DFT results

Calculations on orthorhombic TiW2(100) surface in #69 (7.9 Å thick film) with EAM (force field) yield an E_surf of 2.5 J m⁻².
With LDA, we obtain for γ-titanium aluminide(101) surface in #123 (6.9 Å thick film) (remark: doubtful: it includes the strain energy of another functional's geometry) an E_surf of 2.0 J m⁻².
With LDA, we obtain for the (100) surface of TiZnTe4 in P2/m (5.9 Å film) (remark: doubtful: it includes the strain energy of another functional's geometry) an E_surf of 0.3 J m⁻².
With CHGNet 0.3.0 (machine-learned potential), we obtain for orthorhombic RuTiO4(010) surface in #65 (13.3 Å thick film) an E_surf of 0.4 J m⁻².
With LDA, we obtain for orthorhombic ordered FeSe0.5Te0.5(100) surface in #59 (5.8 Å thick film) (remark: doubtful: it includes the strain energy of another functional's geometry) an E_surf of 0.9 J m⁻².
With PET-OMAD-S (machine-learned potential), we obtain for the (11-20) surface of CdHgSTe in P3m1 (6.5 Å film) an E_surf of 0.2 J m⁻².
With GGA-PBE, we obtain for monoclinic Ga2Al2GeO8(001) surface in #12 (7.6 Å thick film) (remark: doubtful: it includes the strain energy of another functional's geometry) an E_surf of 1.3 J m⁻².
With PET-OMAD-S (machine-learned potential), we obtain for hexagonal cesium magnesium chloride(11-20) surface (11.2 Å thick film) an E_surf of 0.2 J m⁻².